| crystal | space group | system | functional | result |
|---|---|---|---|---|
| zinc-blende ZnS | F-43m | interstitial P | DD-RSH-CAM | distance from the P atom to its nearest neighbour, S (charge +3) 2.12 Å; distance from the P atom to its nearest neighbour, S (charge +1) 2.14 Å; distance from the P atom to its nearest neighbour, S (charge 0) 2.03 Å; distance from the P atom to its nearest neighbour, S (charge -1) 2.08 Å |
| galena (PbS) | Fm-3m | interstitial P | r2SCAN+rVV10 | distance from the P atom to its nearest neighbour, S (charge +3) 2.06 Å; distance from the P atom to its nearest neighbour, S (charge -1) 2.05 Å |